First-principles data

cubic YKRb₂F₆ was studied in HSE06, where its computed VBM–CBM gap equals 8.2 eV. Au₂Pd₉Cr in P4/mmm was studied in r²SCAN, where its computed VBM–CBM gap equals 0.0 eV. Within HSE06, La4Sn5Ge2 in P2/m is found to have a computed VBM–CBM gap of 0.0 eV. Zn₃Mg₄ in R3̄ was studied in r²SCAN, where its computed VBM–CBM gap equals 0.0 eV. Al₃ErC₃ in P6₃/mmc was studied in r²SCAN (remark: 4f levels left out), where its computed VBM–CBM gap equals 0.2 eV. Within r²SCAN, MnEuPO in Pmc2₁ is found to have a computed VBM–CBM gap of 0.0 eV. AcLiI₄ in C2/m was studied in HSE06, where its computed VBM–CBM gap equals 3.3 eV. Zn₄Na₃F₁₂ in Im3̄ was studied in r²SCAN, where its computed VBM–CBM gap equals 0.0 eV.